Computed values

one Sn atom on a suspended graphene membrane with two adjacent carbon atoms missing
functional: HSE06+rVV10 on r2SCAN+rVV10 geometries
remark: not checked against measurements; the highest hop lies on one face, not in the crossing; leaving the opening costs more
E_b for penetration through the sheet, from the most stable site: 2.38 eV

single W atom on suspended single-layer 1T-PtS2 with one V_S in the top face
functional: r2SCAN+rVV10
remark: not checked against measurements; assumes that the spin changes freely; a lower state that displaces an atom of the sheet isn't counted
E_b for penetration through the sheet, from the most stable site: 3.38 eV

single Cr adatom on a free-standing pristine GaSe monolayer
functional: HSE06+rVV10 on r2SCAN+rVV10 geometries
remark: not checked against measurements
E_b for penetration through the sheet, from the most stable site: 0.98 eV

one Co atom on a suspended graphene membrane with two adjacent carbon atoms missing
functional: r2SCAN+rVV10
remark: not checked against measurements; leaving the opening costs more
E_b for penetration through the sheet, from the most stable site: 0.04 eV

one Mo atom on a perfect, vacancy-free 1T-PtSe2 ML sheet (freestanding)
functional: rev-vdW-DF2 on r2SCAN+rVV10 geometries
remark: not checked against measurements
E_b for penetration through the sheet, from the most stable site: 2.61 eV

one Mg atom on free-standing graphene with a divacancy
functional: r2SCAN+rVV10
remark: not checked against measurements; leaving the opening costs more
E_b for penetration through the sheet, from the most stable site: 0.91 eV

single W adatom on a free-standing pristine InSe monolayer
functional: RPBE on r2SCAN+rVV10 geometries
remark: not checked against measurements
E_b for penetration through the sheet, from the most stable site: 2.43 eV

single Ir adatom on a free-standing pristine GaS monolayer
functional: r2SCAN+rVV10
remark: not checked against measurements
E_b for penetration through the sheet, from the most stable site: 2.73 eV